Simulation summary

transition-state theory with Eckart tunneling on PBE0-D3(BJ)//ωB97X-D3(BJ) predicts that vapor-phase SiH4 addition to MoO2Cl2 producing MoH(O)(SiH3O)Cl2 (remark: not checked against measurements; may be far slower at low pressure) has a log₁₀ of the rate coefficient in cm³ molecule⁻¹ s⁻¹ at 100 °C in the high-pressure limit of -24.4, a log₁₀ of the rate coefficient in cm³ molecule⁻¹ s⁻¹ at 200 °C in the high-pressure limit of -22.1, a log₁₀ of the rate coefficient in cm³ molecule⁻¹ s⁻¹ at 300 °C in the high-pressure limit of -20.5 and a log₁₀ of the rate coefficient in cm³ molecule⁻¹ s⁻¹ at 400 °C in the high-pressure limit of -19.4.
transition-state theory with Eckart tunneling on r²SCAN-D4//ωB97X-D3(BJ) gives the gas-phase reaction Hf(CH3)2Cp2 + Si(NH2)4 → Hf(CH3)(NH2)Cp2 + Si(CH3)(NH2)3 (second reactant: a molecular model of an amino group; surface modeled: silicon nitride) (remark: not checked against measurements; another of the model's groups binds in the highest saddle, which may lie too low) a log₁₀ of the rate coefficient in cm³ molecule⁻¹ s⁻¹ at 100 °C in the high-pressure limit of -30.9, a log₁₀ of the rate coefficient in cm³ molecule⁻¹ s⁻¹ at 200 °C in the high-pressure limit of -28.0, a log₁₀ of the rate coefficient in cm³ molecule⁻¹ s⁻¹ at 300 °C in the high-pressure limit of -26.1 and a log₁₀ of the rate coefficient in cm³ molecule⁻¹ s⁻¹ at 400 °C in the high-pressure limit of -24.7.
transition-state theory with Eckart tunneling on CCSD(T)//ωB97X-D3(BJ) predicts that vapor-phase BCl3 addition to MoO2Br2 producing MoO(BCl2O)Br2Cl (remark: not checked against measurements; may be far slower at low pressure; its basis overbinds saddles with such heavy atoms, so the barrier is probably too low) has a log₁₀ of the rate coefficient in cm³ molecule⁻¹ s⁻¹ at 100 °C in the high-pressure limit of -17.5, a log₁₀ of the rate coefficient in cm³ molecule⁻¹ s⁻¹ at 200 °C in the high-pressure limit of -17.1, a log₁₀ of the rate coefficient in cm³ molecule⁻¹ s⁻¹ at 300 °C in the high-pressure limit of -16.8 and a log₁₀ of the rate coefficient in cm³ molecule⁻¹ s⁻¹ at 400 °C in the high-pressure limit of -16.5.
transition-state theory with Eckart tunneling on PW6B95-D3(BJ)//ωB97X-D3(BJ) predicts that WF6 + SiCl2 → W(SiCl2F)F5 (insertion, gas phase) (remark: the same calculation in ωB97M-V missed its lab check on rates; may be far slower at low pressure) has a log₁₀ of the rate coefficient in cm³ molecule⁻¹ s⁻¹ at 100 °C in the high-pressure limit of -19.9, a log₁₀ of the rate coefficient in cm³ molecule⁻¹ s⁻¹ at 200 °C in the high-pressure limit of -18.7, a log₁₀ of the rate coefficient in cm³ molecule⁻¹ s⁻¹ at 300 °C in the high-pressure limit of -17.9 and a log₁₀ of the rate coefficient in cm³ molecule⁻¹ s⁻¹ at 400 °C in the high-pressure limit of -17.3.
transition-state theory with Eckart tunneling on ωB97M-V//ωB97X-D3(BJ) gives the gas-phase reaction Ru(chd)(CO)2 + Si(NH2)4 → RuH(NHSi(NH2)3)(chd)(CO)2 (second reactant: a molecular model of an amino group; surface modeled: silicon nitride; chd: 1,3-cyclohexadiene) (remark: not checked against measurements) a log₁₀ of the rate coefficient in cm³ molecule⁻¹ s⁻¹ at 100 °C in the high-pressure limit of -26.2, a log₁₀ of the rate coefficient in cm³ molecule⁻¹ s⁻¹ at 200 °C in the high-pressure limit of -24.0, a log₁₀ of the rate coefficient in cm³ molecule⁻¹ s⁻¹ at 300 °C in the high-pressure limit of -22.6 and a log₁₀ of the rate coefficient in cm³ molecule⁻¹ s⁻¹ at 400 °C in the high-pressure limit of -21.5.
transition-state theory with Eckart tunneling on CCSD(T)//ωB97X-D3(BJ) predicts that the gas-phase silylation reaction GaF3 + SiH2Cl2 → Ga(SiHCl2)F2 + HF (remark: not checked against measurements; its basis overbinds saddles with such heavy atoms, so the barrier is probably too low) has a log₁₀ of the rate coefficient in cm³ molecule⁻¹ s⁻¹ at 100 °C in the high-pressure limit of -33.5, a log₁₀ of the rate coefficient in cm³ molecule⁻¹ s⁻¹ at 200 °C in the high-pressure limit of -29.5, a log₁₀ of the rate coefficient in cm³ molecule⁻¹ s⁻¹ at 300 °C in the high-pressure limit of -26.7 and a log₁₀ of the rate coefficient in cm³ molecule⁻¹ s⁻¹ at 400 °C in the high-pressure limit of -24.8.
transition-state theory with Eckart tunneling on PBE0-D3(BJ)//ωB97X-D3(BJ) predicts that the gas-phase reaction SiCl3(CH2CH2CH3) + Si(OH)(CH3)(OSiH3)2 → Si(CH3)(OSiH3)2(OSiCl2(CH2CH2CH3)) + HCl (second reactant: a molecular model of a silanol beside a methyl; surface modeled: a low-k organosilicate) (remark: not checked against measurements; part of the path wasn't followed, so the barrier may be higher) has a log₁₀ of the rate coefficient in cm³ molecule⁻¹ s⁻¹ at 100 °C in the high-pressure limit of -24.2, a log₁₀ of the rate coefficient in cm³ molecule⁻¹ s⁻¹ at 200 °C in the high-pressure limit of -22.8, a log₁₀ of the rate coefficient in cm³ molecule⁻¹ s⁻¹ at 300 °C in the high-pressure limit of -21.9 and a log₁₀ of the rate coefficient in cm³ molecule⁻¹ s⁻¹ at 400 °C in the high-pressure limit of -21.2.
transition-state theory with Eckart tunneling on ωB97M-V//ωB97X-D3(BJ) gives the gas-phase reaction Hf(CH3O)(MeCp)2(CH3) + HOSiH2OSiH2OH → Hf(OSiH2OSiH2OH)(CH3O)(MeCp)2 + CH4 (second reactant: a molecular model of a pair of neighbouring silanols; surface modeled: silica) (remark: not checked against measurements; a proton relay through the neighboring OH wasn't searched, and can be far lower) a log₁₀ of the rate coefficient in cm³ molecule⁻¹ s⁻¹ at 100 °C in the high-pressure limit of -19.4, a log₁₀ of the rate coefficient in cm³ molecule⁻¹ s⁻¹ at 200 °C in the high-pressure limit of -19.2, a log₁₀ of the rate coefficient in cm³ molecule⁻¹ s⁻¹ at 300 °C in the high-pressure limit of -19.1 and a log₁₀ of the rate coefficient in cm³ molecule⁻¹ s⁻¹ at 400 °C in the high-pressure limit of -18.9.
transition-state theory with Eckart tunneling on ωB97M-V//ωB97X-D3(BJ) predicts that the gas-phase reaction Si(CH3)3(N(CH3)2) + SiH3NHSiH3 → Si(CH3)3(N(SiH3)2) + HN(CH3)2 (second reactant: a molecular model of an imide bridge; surface modeled: silicon nitride) (remark: not checked against measurements) has a log₁₀ of the rate coefficient in cm³ molecule⁻¹ s⁻¹ at 100 °C in the high-pressure limit of -31.9, a log₁₀ of the rate coefficient in cm³ molecule⁻¹ s⁻¹ at 200 °C in the high-pressure limit of -28.7, a log₁₀ of the rate coefficient in cm³ molecule⁻¹ s⁻¹ at 300 °C in the high-pressure limit of -26.6 and a log₁₀ of the rate coefficient in cm³ molecule⁻¹ s⁻¹ at 400 °C in the high-pressure limit of -25.2.
transition-state theory with Eckart tunneling on ωB97M-V//ωB97X-D3(BJ) gives the gas-phase reaction HfCpCl3 + SiH(NH2)3 → HfHCpCl2 + SiCl(NH2)3 (second reactant: a molecular model of a hydride on nitride; surface modeled: silicon nitride) (remark: not checked against measurements; another of the model's groups binds in the highest saddle, which may lie too low) a log₁₀ of the rate coefficient in cm³ molecule⁻¹ s⁻¹ at 100 °C in the high-pressure limit of -19.8, a log₁₀ of the rate coefficient in cm³ molecule⁻¹ s⁻¹ at 200 °C in the high-pressure limit of -18.7, a log₁₀ of the rate coefficient in cm³ molecule⁻¹ s⁻¹ at 300 °C in the high-pressure limit of -18.4 and a log₁₀ of the rate coefficient in cm³ molecule⁻¹ s⁻¹ at 400 °C in the high-pressure limit of -18.2.
transition-state theory with Eckart tunneling on ωB97M-V//ωB97X-D3(BJ) gives the gas-phase reaction Si(CH3)2(N(CH3)2)2 + Si(OH)(OSiH3)3 → Si(CH3)2(N(CH3)2)(OSi(OSiH3)3) + HN(CH3)2 (second reactant: a molecular model of a lone silanol; surface modeled: silica) (remark: not checked against measurements; part of the path wasn't followed, so the barrier may be higher) a log₁₀ of the rate coefficient in cm³ molecule⁻¹ s⁻¹ at 100 °C in the high-pressure limit of -21.5, a log₁₀ of the rate coefficient in cm³ molecule⁻¹ s⁻¹ at 200 °C in the high-pressure limit of -20.9, a log₁₀ of the rate coefficient in cm³ molecule⁻¹ s⁻¹ at 300 °C in the high-pressure limit of -20.4 and a log₁₀ of the rate coefficient in cm³ molecule⁻¹ s⁻¹ at 400 °C in the high-pressure limit of -20.1.
transition-state theory with Eckart tunneling on r²SCAN-D4//ωB97X-D3(BJ) predicts that the gas-phase reaction WF6 + Si(OSiH3)3 → WF5 + SiF(OSiH3)3 (second reactant: a molecular model of an E′ centre, which is a threefold Si with an unpaired electron; surface modeled: silica) (remark: not checked against measurements; overstated, as the saddle lies below the reactants; strong spin-orbit coupling is left out) has a log₁₀ of the rate coefficient in cm³ molecule⁻¹ s⁻¹ at 100 °C in the high-pressure limit of -11.4, a log₁₀ of the rate coefficient in cm³ molecule⁻¹ s⁻¹ at 200 °C in the high-pressure limit of -11.9, a log₁₀ of the rate coefficient in cm³ molecule⁻¹ s⁻¹ at 300 °C in the high-pressure limit of -12.2 and a log₁₀ of the rate coefficient in cm³ molecule⁻¹ s⁻¹ at 400 °C in the high-pressure limit of -12.4.
transition-state theory with Eckart tunneling on PBE0-D3(BJ)//ωB97X-D3(BJ) predicts that the homogeneous gas-phase protolytic reaction between WO2Cl2 and HCOOH producing WO2(HCOO)Cl and HCl (remark: the same calculation in ωB97M-V missed its lab check on rates; a lower saddle may exist) has a log₁₀ of the rate coefficient in cm³ molecule⁻¹ s⁻¹ at 100 °C in the high-pressure limit of -19.2, a log₁₀ of the rate coefficient in cm³ molecule⁻¹ s⁻¹ at 200 °C in the high-pressure limit of -18.1, a log₁₀ of the rate coefficient in cm³ molecule⁻¹ s⁻¹ at 300 °C in the high-pressure limit of -17.4 and a log₁₀ of the rate coefficient in cm³ molecule⁻¹ s⁻¹ at 400 °C in the high-pressure limit of -16.8.
transition-state theory with Eckart tunneling on r²SCAN-D4//ωB97X-D3(BJ) predicts that the gas-phase reaction H2O + SiH(NH2)3 → H2 + Si(OH)(NH2)3 (second reactant: a molecular model of a hydride on nitride; surface modeled: silicon nitride) (remark: not checked against measurements) has a log₁₀ of the rate coefficient in cm³ molecule⁻¹ s⁻¹ at 100 °C in the high-pressure limit of -28.9, a log₁₀ of the rate coefficient in cm³ molecule⁻¹ s⁻¹ at 200 °C in the high-pressure limit of -25.8, a log₁₀ of the rate coefficient in cm³ molecule⁻¹ s⁻¹ at 300 °C in the high-pressure limit of -23.7 and a log₁₀ of the rate coefficient in cm³ molecule⁻¹ s⁻¹ at 400 °C in the high-pressure limit of -22.2.
transition-state theory with Eckart tunneling on CCSD(T)//ωB97X-D3(BJ) gives the gas-phase formation of BClF2 and BCl2F from BF3 and BCl3 via ligand exchange (remark: not checked against measurements) a log₁₀ of the rate coefficient in cm³ molecule⁻¹ s⁻¹ at 100 °C in the high-pressure limit of -24.4, a log₁₀ of the rate coefficient in cm³ molecule⁻¹ s⁻¹ at 200 °C in the high-pressure limit of -22.2, a log₁₀ of the rate coefficient in cm³ molecule⁻¹ s⁻¹ at 300 °C in the high-pressure limit of -20.8 and a log₁₀ of the rate coefficient in cm³ molecule⁻¹ s⁻¹ at 400 °C in the high-pressure limit of -19.8.
transition-state theory with Eckart tunneling on PBE0-D3(BJ)//ωB97X-D3(BJ) gives the homogeneous gas-phase protolytic reaction between Ga(CH3)3 and HCl producing Ga(CH3)2Cl and CH4 (remark: the same calculation in ωB97M-V missed its lab check on rates) a log₁₀ of the rate coefficient in cm³ molecule⁻¹ s⁻¹ at 100 °C in the high-pressure limit of -13.9, a log₁₀ of the rate coefficient in cm³ molecule⁻¹ s⁻¹ at 200 °C in the high-pressure limit of -13.6, a log₁₀ of the rate coefficient in cm³ molecule⁻¹ s⁻¹ at 300 °C in the high-pressure limit of -13.5 and a log₁₀ of the rate coefficient in cm³ molecule⁻¹ s⁻¹ at 400 °C in the high-pressure limit of -13.3.
transition-state theory with Eckart tunneling on PBE0-D3(BJ)//ωB97X-D3(BJ) gives the gas-phase addition Nb((CH3)3CN)(N(CH3)2)3 + SiH4 → NbH(SiH3NC(CH3)3)(N(CH3)2)3 (remark: not checked against measurements; may be far slower at low pressure) a log₁₀ of the rate coefficient in cm³ molecule⁻¹ s⁻¹ at 100 °C in the high-pressure limit of -21.7, a log₁₀ of the rate coefficient in cm³ molecule⁻¹ s⁻¹ at 200 °C in the high-pressure limit of -20.1, a log₁₀ of the rate coefficient in cm³ molecule⁻¹ s⁻¹ at 300 °C in the high-pressure limit of -19.1 and a log₁₀ of the rate coefficient in cm³ molecule⁻¹ s⁻¹ at 400 °C in the high-pressure limit of -18.3.
transition-state theory with Eckart tunneling on r²SCAN-D4//ωB97X-D3(BJ) (ωB97X-V for some structures) predicts that the gas-phase reaction MoOF4 + SiH(OSiH3)3 → MoH(O)F3 + SiF(OSiH3)3 (second reactant: a molecular model of a hydride; surface modeled: silica) (remark: not checked against measurements; part of the path wasn't followed, so the barrier may be higher) has a log₁₀ of the rate coefficient in cm³ molecule⁻¹ s⁻¹ at 100 °C in the high-pressure limit of -23.9, a log₁₀ of the rate coefficient in cm³ molecule⁻¹ s⁻¹ at 200 °C in the high-pressure limit of -22.1, a log₁₀ of the rate coefficient in cm³ molecule⁻¹ s⁻¹ at 300 °C in the high-pressure limit of -20.9 and a log₁₀ of the rate coefficient in cm³ molecule⁻¹ s⁻¹ at 400 °C in the high-pressure limit of -20.1.
transition-state theory with Eckart tunneling on PBE0-D3(BJ)//ωB97X-D3(BJ) predicts that the gas-phase formation of SiF3CH2CH3 and Zn(C2H5)F from SiF4 and Zn(C2H5)2 via ligand exchange (remark: not checked against measurements) has a log₁₀ of the rate coefficient in cm³ molecule⁻¹ s⁻¹ at 100 °C in the high-pressure limit of -25.9, a log₁₀ of the rate coefficient in cm³ molecule⁻¹ s⁻¹ at 200 °C in the high-pressure limit of -23.5, a log₁₀ of the rate coefficient in cm³ molecule⁻¹ s⁻¹ at 300 °C in the high-pressure limit of -22.0 and a log₁₀ of the rate coefficient in cm³ molecule⁻¹ s⁻¹ at 400 °C in the high-pressure limit of -20.9.
transition-state theory with Eckart tunneling on PBE0-D3(BJ)//ωB97X-D3(BJ) gives the gas-phase insertion SiH(CH3)3 + SiH2 → CH3Si(CH3)2SiH3 (remark: the same calculation in ωB97M-V missed its lab check on rates; in ωB97M-V at 300 °C it's limited by collisions, so only an upper bound; a lower saddle may exist; overstated, as the saddle lies below the reactants; may be far slower at low pressure) a log₁₀ of the rate coefficient in cm³ molecule⁻¹ s⁻¹ at 100 °C in the high-pressure limit of -9.3, a log₁₀ of the rate coefficient in cm³ molecule⁻¹ s⁻¹ at 200 °C in the high-pressure limit of -9.3, a log₁₀ of the rate coefficient in cm³ molecule⁻¹ s⁻¹ at 300 °C in the high-pressure limit of -9.2 and a log₁₀ of the rate coefficient in cm³ molecule⁻¹ s⁻¹ at 400 °C in the high-pressure limit of -9.2.
transition-state theory with Eckart tunneling on ωB97M-V//ωB97X-D3(BJ) predicts that the gas-phase reaction HfCpCl3 + SiH3OSiOSiH3 → Hf(SiCl(OSiH3)2)CpCl2 (second reactant: a molecular model of a twofold Si, which is a silylene; surface modeled: silica) (remark: not checked against measurements; another of the model's groups binds in the highest saddle, which may lie too low; overstated, as the saddle lies below the reactants) has a log₁₀ of the rate coefficient in cm³ molecule⁻¹ s⁻¹ at 100 °C in the high-pressure limit of -12.8, a log₁₀ of the rate coefficient in cm³ molecule⁻¹ s⁻¹ at 200 °C in the high-pressure limit of -13.8, a log₁₀ of the rate coefficient in cm³ molecule⁻¹ s⁻¹ at 300 °C in the high-pressure limit of -14.4 and a log₁₀ of the rate coefficient in cm³ molecule⁻¹ s⁻¹ at 400 °C in the high-pressure limit of -14.8.
transition-state theory with Eckart tunneling on PW6B95-D3(BJ)//ωB97X-D3(BJ) predicts that the gas-phase reaction Zr(N(CH3)2)4 + SiH3NHSiH3 → Zr(N(SiH3)2)(N(CH3)2)3 + HN(CH3)2 (second reactant: a molecular model of an imide bridge; surface modeled: silicon nitride) (remark: not checked against measurements; overstated, as the saddle lies below the reactants) has a log₁₀ of the rate coefficient in cm³ molecule⁻¹ s⁻¹ at 100 °C in the high-pressure limit of -15.9, a log₁₀ of the rate coefficient in cm³ molecule⁻¹ s⁻¹ at 200 °C in the high-pressure limit of -15.9, a log₁₀ of the rate coefficient in cm³ molecule⁻¹ s⁻¹ at 300 °C in the high-pressure limit of -15.9 and a log₁₀ of the rate coefficient in cm³ molecule⁻¹ s⁻¹ at 400 °C in the high-pressure limit of -15.8.
transition-state theory with Eckart tunneling on r²SCAN-D4//ωB97X-D3(BJ) predicts that the gas-phase reaction HfCp2Cl2 + SiF(OH)(OSiH3)2 → Hf(OSiF(OSiH3)2)Cp2Cl + HCl (second reactant: a molecular model of a silanol beside a fluoride; surface modeled: silica) (remark: not checked against measurements; overstated, as the saddle lies below the reactants) has a log₁₀ of the rate coefficient in cm³ molecule⁻¹ s⁻¹ at 100 °C in the high-pressure limit of -18.0, a log₁₀ of the rate coefficient in cm³ molecule⁻¹ s⁻¹ at 200 °C in the high-pressure limit of -18.0, a log₁₀ of the rate coefficient in cm³ molecule⁻¹ s⁻¹ at 300 °C in the high-pressure limit of -18.0 and a log₁₀ of the rate coefficient in cm³ molecule⁻¹ s⁻¹ at 400 °C in the high-pressure limit of -17.9.
transition-state theory with Eckart tunneling on PBE0-D3(BJ)//ωB97X-D3(BJ) predicts that vapor-phase Si2H6 addition to OsO4 producing OsO2(SiH3O)2 (remark: not checked against measurements; may be far slower at low pressure) has a log₁₀ of the rate coefficient in cm³ molecule⁻¹ s⁻¹ at 100 °C in the high-pressure limit of -23.1, a log₁₀ of the rate coefficient in cm³ molecule⁻¹ s⁻¹ at 200 °C in the high-pressure limit of -21.1, a log₁₀ of the rate coefficient in cm³ molecule⁻¹ s⁻¹ at 300 °C in the high-pressure limit of -19.8 and a log₁₀ of the rate coefficient in cm³ molecule⁻¹ s⁻¹ at 400 °C in the high-pressure limit of -18.8.
transition-state theory with Eckart tunneling on PW6B95-D3(BJ)//ωB97X-D3(BJ) predicts that the gas-phase protolysis Ru(EtCp)2 + HCl → Ru(EtCp)Cl + EtCpH (EtCpH: 1-ethylcyclopentadiene) (remark: the same calculation in ωB97M-V missed its lab check on rates) has a log₁₀ of the rate coefficient in cm³ molecule⁻¹ s⁻¹ at 100 °C in the high-pressure limit of -32.5, a log₁₀ of the rate coefficient in cm³ molecule⁻¹ s⁻¹ at 200 °C in the high-pressure limit of -27.6, a log₁₀ of the rate coefficient in cm³ molecule⁻¹ s⁻¹ at 300 °C in the high-pressure limit of -25.0 and a log₁₀ of the rate coefficient in cm³ molecule⁻¹ s⁻¹ at 400 °C in the high-pressure limit of -23.2.
transition-state theory with Eckart tunneling on PBE0-D3(BJ)//ωB97X-D3(BJ) predicts that the gas-phase I/N(CH3)2 exchange between TiI4 and Al(N(CH3)2)3 yielding Ti(N(CH3)2)I3 and Al(N(CH3)2)2I (remark: not checked against measurements; part of the path wasn't followed, so the barrier may be higher; overstated, as the saddle lies below the reactants) has a log₁₀ of the rate coefficient in cm³ molecule⁻¹ s⁻¹ at 100 °C in the high-pressure limit of -12.8, a log₁₀ of the rate coefficient in cm³ molecule⁻¹ s⁻¹ at 200 °C in the high-pressure limit of -13.4, a log₁₀ of the rate coefficient in cm³ molecule⁻¹ s⁻¹ at 300 °C in the high-pressure limit of -13.7 and a log₁₀ of the rate coefficient in cm³ molecule⁻¹ s⁻¹ at 400 °C in the high-pressure limit of -14.0.
transition-state theory with Eckart tunneling on PBE0-D3(BJ)//ωB97X-D3(BJ) gives the gas-phase silylation Co(CH2CHCH2)(CO)3 + SiH2Cl2 → Co(SiHCl2)(CO)3 + CH3CHCH2 (remark: not checked against measurements; part of the path wasn't followed, so the barrier may be higher) a log₁₀ of the rate coefficient in cm³ molecule⁻¹ s⁻¹ at 100 °C in the high-pressure limit of -25.0, a log₁₀ of the rate coefficient in cm³ molecule⁻¹ s⁻¹ at 200 °C in the high-pressure limit of -22.9, a log₁₀ of the rate coefficient in cm³ molecule⁻¹ s⁻¹ at 300 °C in the high-pressure limit of -21.5 and a log₁₀ of the rate coefficient in cm³ molecule⁻¹ s⁻¹ at 400 °C in the high-pressure limit of -20.5.
transition-state theory with Eckart tunneling on ωB97M-V//ωB97X-D3(BJ) predicts that the gas-phase reaction Si(CH3)2(N(CH3)2)2 + Si(OCH3)(OSiH3)3 → Si(CH3)2(N(CH3)2)(OSi(OSiH3)3) + N(CH3)3 (second reactant: a molecular model of a methoxy group; surface modeled: silica) (remark: not checked against measurements) has a log₁₀ of the rate coefficient in cm³ molecule⁻¹ s⁻¹ at 100 °C in the high-pressure limit of -55.3, a log₁₀ of the rate coefficient in cm³ molecule⁻¹ s⁻¹ at 200 °C in the high-pressure limit of -47.4, a log₁₀ of the rate coefficient in cm³ molecule⁻¹ s⁻¹ at 300 °C in the high-pressure limit of -42.3 and a log₁₀ of the rate coefficient in cm³ molecule⁻¹ s⁻¹ at 400 °C in the high-pressure limit of -38.6.
transition-state theory with Eckart tunneling on r²SCAN-D4//ωB97X-D3(BJ) (ωB97X-V for some structures) predicts that the gas-phase reaction MoOF4 + Si(NH2)4 → Mo(OSi(NH2)3)(NH2)F4 (second reactant: a molecular model of an amino group; surface modeled: silicon nitride) (remark: not checked against measurements; part of the path wasn't followed, so the barrier may be higher) has a log₁₀ of the rate coefficient in cm³ molecule⁻¹ s⁻¹ at 100 °C in the high-pressure limit of -22.2, a log₁₀ of the rate coefficient in cm³ molecule⁻¹ s⁻¹ at 200 °C in the high-pressure limit of -20.7, a log₁₀ of the rate coefficient in cm³ molecule⁻¹ s⁻¹ at 300 °C in the high-pressure limit of -19.7 and a log₁₀ of the rate coefficient in cm³ molecule⁻¹ s⁻¹ at 400 °C in the high-pressure limit of -19.0.
transition-state theory with Eckart tunneling on ωB97M-V//ωB97X-D3(BJ) gives vapor-phase H2O addition to MoO2Cl2 producing MoO(OH)2Cl2 (remark: not checked against measurements; may be far slower at low pressure) a log₁₀ of the rate coefficient in cm³ molecule⁻¹ s⁻¹ at 100 °C in the high-pressure limit of -24.3, a log₁₀ of the rate coefficient in cm³ molecule⁻¹ s⁻¹ at 200 °C in the high-pressure limit of -22.2, a log₁₀ of the rate coefficient in cm³ molecule⁻¹ s⁻¹ at 300 °C in the high-pressure limit of -20.7 and a log₁₀ of the rate coefficient in cm³ molecule⁻¹ s⁻¹ at 400 °C in the high-pressure limit of -19.6.
transition-state theory with Eckart tunneling on r²SCAN-D4//ωB97X-D3(BJ) gives the gas-phase reaction HCl + Si(NH2)(OSiH3)3 → NH3 + SiCl(OSiH3)3 (second reactant: a molecular model of an amino group on oxide; surface modeled: silicon oxynitride) (remark: not checked against measurements; overstated, as the saddle lies below the reactants) a log₁₀ of the rate coefficient in cm³ molecule⁻¹ s⁻¹ at 100 °C in the high-pressure limit of -15.6, a log₁₀ of the rate coefficient in cm³ molecule⁻¹ s⁻¹ at 200 °C in the high-pressure limit of -15.4, a log₁₀ of the rate coefficient in cm³ molecule⁻¹ s⁻¹ at 300 °C in the high-pressure limit of -15.2 and a log₁₀ of the rate coefficient in cm³ molecule⁻¹ s⁻¹ at 400 °C in the high-pressure limit of -15.1.
transition-state theory with Eckart tunneling on ωB97M-V//ωB97X-D3(BJ) gives the homogeneous gas-phase protolytic reaction between Ir(CH2CHCH2)(CO)3 and CH3OH producing Ir(CH3O)(CO)3 and CH3CHCH2 (remark: this method missed its lab check on rates) a log₁₀ of the rate coefficient in cm³ molecule⁻¹ s⁻¹ at 100 °C in the high-pressure limit of -26.4, a log₁₀ of the rate coefficient in cm³ molecule⁻¹ s⁻¹ at 200 °C in the high-pressure limit of -24.0, a log₁₀ of the rate coefficient in cm³ molecule⁻¹ s⁻¹ at 300 °C in the high-pressure limit of -22.4 and a log₁₀ of the rate coefficient in cm³ molecule⁻¹ s⁻¹ at 400 °C in the high-pressure limit of -21.2.